Simulation summary

| Compound | System | Theory | Remark | Result |
|---|---|---|---|---|
| slab model of the tetragonal HfO2 (101) surface (P42/nmc, free-standing, 6 cation layers) | indexed on a 3.6 × 3.6 × 5.2 Å cell, bare, doped with 2 N for O and 1 O vacancy per 45 Å² cell, dopants in the second cation layer | r²SCAN+rVV10 | not checked against measurements; the doped film is only metastable; the k-mesh can miss a band edge | ionisation energy at the face closer to the dopants 6.02 eV; ionization energy (IE) on the side opposite the dopants 7.02 eV; electron affinity χ on the dopant side 1.95 eV; depth of the conduction band minimum below the vacuum level of the far face 2.95 eV; calculated bandgap energy (counting any surface states) 4.07 eV |
| AlN(0001) with its topmost Al atoms 75% NH2-capped and 25% NH3-capped, following MoCl5 chemisorption via N-H* + MoCl5 → N-MoCl4* + HCl | reaction MoCl4* + H2 → MoHCl3* + HCl, 1.00 nm² cell, gas at 10 Pa | transition-state theory on r²SCAN+rVV10 | not checked against measurements; the polar slab has an unscreened field; the precursor's own reaction is doubtful | decadic logarithm of the rate constant for release of the gaseous product from the surface in s⁻¹ at 250 °C 11.2; log10 of the reaction probability per impingement at T = 250 °C -15.2 |
| fluorinated rutile SnO2(110), with 9.3 F per nm² | reaction Sn(acac)* + F* + Hacac(g) → Sn(acac)2* + HF(g) at a top Sn atom (originally bonded to 5 O and 1 F), 1.29 nm² cell | r²SCAN+rVV10 | not checked against measurements; a state may be metastable; sensitive to the slab's thickness | reaction energy of the ligand's uptake 0.98 eV |
| c-CH(SiCl3)CHCHCHCH adsorbed on TiSi(210) with Si termination (cell axes b < c < a) | - | rev-vdW-DF2 | this method missed its lab check | adsorption energy ΔE_ads (exothermic negative) -1.02 eV; formation energy referenced to gas-phase HCl, SiH4, CH4 and H2 2.42 eV |
| bare W(110) | N atom (bonded to O, and to 3 W of the surface) of intact adsorbed NO, coverage 0.88 per nm² | PBEsol ΔSCF on r²SCAN+rVV10 geometries | not checked against measurements; at best metastable, as a reacted form is lower | ΔBE(N 1s) vs. N bonded to 3 H in gas-phase NH3, after adding the work function Φ of the adsorbate-free surface -2.09 eV |
| an isolated pair of neutral Mg and Ir atoms | lowest electronic state found, relative to the separate atoms | scalar-relativistic r²SCAN | not checked against measurements; lacks spin-orbit coupling, which matters here | pair interaction energy at an interatomic distance of 1.5 Å 11.17 eV; pair interaction energy at an interatomic distance of 1.6 Å 6.827 eV; pair interaction energy at an interatomic distance of 1.8 Å 1.613 eV; pair interaction energy at an interatomic distance of 2 Å -0.596 eV; pair interaction energy at an interatomic distance of 2.2 Å -1.448 eV |
| amorphous In-Zn-O with In:Zn = 1:2 | H atom (neighbours Zn at 1.82 Å (which has 3 O), In at 1.95 Å (4 O), In at 2.17 Å (5 O); nearest O at 2.73 and 2.76 Å) at an O vacancy holding two H (charge +1; as two H on metals; the missing O was bonded to 2 In and 2 Zn; nearest metals Zn at 1.9 Å, In at 2.1 Å, In at 2.3 Å, Zn at 3.0 Å and Zn at 3.4 Å) | LAK on r²SCAN geometries | a learned potential made the glass; this form is never the stable one in HSE06 | isotropic part of the ¹H hyperfine tensor 20.7 MHz; ¹H hyperfine coupling tensor principal component (smallest in magnitude) 17.9 MHz; second-strongest principal hyperfine coupling to the hydrogen-1 nucleus 18.8 MHz; principal hyperfine parameter Aii of ¹H (largest in magnitude) 25.5 MHz |
| O vacancy in the vicinity of the a-Al2O3/a-HfO2 interface | 1.9 Å into the amorphous Al2O3 from interface 1, total charge 0, reaction: the O vacancy + H2 → 2 H on its cations | r²SCAN+rVV10 | one path at one site in one model; not checked against measurements | forward activation energy 0.79 eV; energy of the transition state relative to the final state 2.03 eV; energy change of the reaction (products minus reactants) -1.24 eV |